Computed values

Task: estimate the PBEsol on r2SCAN+rVV10 geometries result for a freestanding Hf₀.₅Zr₀.₅O₂ membrane with (-101) faces and 8 cation layers, derived from the monoclinic P21/c polymorph (cations ordered in alternating Hf and Zr planes, 3 HCl per surface, in-plane cell area 35 Å²) (remark: not checked against measurements; sensitive to the arrangement of H).
Answer: magnitude of the vacuum-level step across the film 0.01 eV